Task: estimate the SCAN result for YZnMgSi₂ (space group Pmmm, no. 47) (remark: doubtful: the cell and its end members may not have kept one structure).
Answer: alloy formation enthalpy from the P4/mmm parent compounds Mg₂YSi₂ and Zn₂YSi₂ -23.53 meV atom⁻¹

Q: What does r2SCAN-L give for ordered Mg₁.₅Zn₀.₅YSi₂ (space group Fmmm, no. 69) (remark: doubtful: the cell and its end members may not have kept one structure)?
A: The alloy formation enthalpy from the P4/mmm parent compounds Mg₂YSi₂ and Zn₂YSi₂ is 1.576 meV atom⁻¹.

Task: estimate the DFT-HSE06 result for ordered Mg₀.₅Zn₁.₅YSi₂ (space group Fmmm, no. 69) (remark: doubtful: the cell and its end members may not have kept one structure).
Answer: alloy formation enthalpy from the P4/mmm parent compounds Mg₂YSi₂ and Zn₂YSi₂ 0.066 meV atom⁻¹